First-principles data

At the r²SCAN level, Ba$_{2}$Sb$_{2}$O$_{7}$ in C2/m shows a mean electron mass of 0.55 m_e.